We ran PET-MAD corrected by r²SCAN, by classical dynamics on Cs3PtH5 [P4/mbm] (remark: an upper limit) and found that its log₁₀ D_tr of H (or upper bound) at 600 K for a vacancy fraction of 2% on its sublattice (classical MD, DFT-corrected potential) is -7.76 cm²/s and its log σ_ion (or upper bound) for H at T = 600 K and 2% H-site vacancy concentration is -2.94 log₁₀ of S/cm. When Na2AlH5 [C2/c] (element: H, temperature: 600, vacancies: 2) is calculated with PET-MAD corrected by r²SCAN, by classical dynamics (remark: an upper limit), the log₁₀ D_tr of H (or upper bound) at 600 K for a vacancy fraction of 2% on its sublattice (classical MD, DFT-corrected potential) is -6.58 cm²/s and the log σ_ion (or upper bound) for H at T = 600 K and 2% H-site vacancy concentration is -1.38 log₁₀ of S/cm.